Computed values

InAl3As4 (P3m1) by GLLB-SC → theoretical band gap 1.97 eV
ordered Rb0.4Na0.6Br (C2/m, monoclinic), neutral Rb monovacancy, 30-atom host supercell, chemical potentials taken from the elemental phases by HSE06 (remark: doubtful: it includes the strain energy of another functional's geometry) → defect formation enthalpy ΔHf 5.33 eV
Na6AsPS8 (Pm) by HSE06 → crystal density 1.954 g/cc, average distance from each atom to its closest neighbor 2.332 angstrom, a 6.803 angstrom, cell length b 8.518 angstrom, unit cell dimension c 7.336 angstrom, interaxial angle β in the conventional cell 90.26 degrees
Zr3NbN3 (Cmcm, orthorhombic), (001) surface plane, 6.9 Å thick film by GGA-PBEsol → workfunction 2.99 eV